## wz-AlN with a cation-site Gd concentration of 33.3%, (0001) film at +3% biaxial strain, one quasi-random Al32Gd16N48 cell, single domain
r2SCAN+rVV10 results
remark: not checked against measurements
e33: 2.28 C/m2
e31: -0.59 C/m2
e15: -0.25 C/m2
effective piezoelectric stress coefficient e31,f of a clamped film: -1.75 C/m2

## wurtzite GaN co-doped with Be (12.5% of cation sites) and Si (12.5% of cation sites), stress-free, one quasi-random Ga36Be6Si6N48 cell, single domain
LDA results
remark: not checked against measurements
e33: 0.66 C/m2
e31: -0.42 C/m2
e15: -0.28 C/m2
effective piezoelectric stress coefficient e31,f of a clamped film: -0.58 C/m2